First-principles data

When the neutral Vac$_{Te}$ defect (site 1 of 2) in orthorhombic Sc$_5$Te$_2$ [Cmcm, no. 63] (supercell of 28 atoms) is calculated with SG4, the mean density of states in a window of roughly ±0.4 eV centred on E$_F$ is 1.089 states/eV per atom.

We ran vdW-DF2 on the W$_{Ta}$ defect in 1:2 ordered perovskite Ba$_3$CaO$_9$Ta$_2$ (1 out of 6) and found that its total spin moment per cell is 0.999 μB and its max. atomic spin moment m$_s$ is 0.571 μB.

When the neutral Ta$_{Fe}$ defect in cubic CoFeTaTi [F$\bar{4}$3m, no. 216] (supercell of 32 atoms) is calculated with PBEsol (remark: doubtful), the total spin moment per cell is 11.05 μB.

We ran MACE-MPA-0+D3(BJ) (machine-learned potential) on monoclinic BaBi$_4$O$_8$Sr [Cm, no. 8] and found that its K$_0$ is 23 GPa.

We ran r²SCAN on the Sn$_{In}$ defect in cubic FIn$_2$NSr$_6$ [Fm$\bar{3}$m, no. 225] (1 out of 8) (remark: doubtful) and found that its mean density of states in a window of roughly ±0.4 eV centred on E$_F$ is 0.571 states/eV per atom.

When tetragonal AuTi$_4$Zn [P4/mmm, no. 123] is calculated with PET-OMat-S (machine-learned potential), the G$_{Hill}$ is 53.24 GPa, the Hill Young's modulus E$_H$ is 138.2 GPa, the C$_{11}$ is 178.1 GPa, the C$_{12}$ is 62.49 GPa, the C$_{13}$ is 99.24 GPa and the C$_{33}$ is 150.8 GPa.

When the N$_{P}$ defect (site 1 of 2) in rhombohedral As$_3$B$_7$P$_2$Sb$_2$ [R3m, no. 160] (1 out of 6) is calculated with PET-OMAD-S (machine-learned potential), the substitution energy is 1.93 eV.

When the neutral Li$_{i}$ defect in monoclinic Be$_2$HgS$_4$Zn [Cm, no. 8] (supercell of 32 atoms) is calculated with r2SCAN+rVV10, the total spin moment per cell is 1 μB and the max. atomic spin moment m$_s$ is 0.185 μB.

When the orthorhombic KNa$_2$P (010) surface [Pmmn, no. 59] (film 6.4 angstroms in thickness) is calculated with PBEsol, the ionization potential (IP) is 2.70 eV.

When the hexagonal BaCu$_2$Si (10$\bar{1}$0) surface [P6$_3$/mmc, no. 194] (film 3.6 angstroms in thickness) is calculated with r²SCAN (remark: doubtful), the work function is 3.01 eV.

We ran HSE06 on Sr substituting for Y in Mg3La4Y [P4/mmm] (1 in 4) and found that its mean density of states in a window of roughly ±0.4 eV centred on E$_F$ is 0.952 states/eV per atom.

When the rhombohedral BiCa$_2$Sb (11$\bar{2}$0) surface [R3m, no. 160] (film 4.9 angstroms in thickness) is calculated with PBEsol, the ionization potential (IP) is 3.73 eV.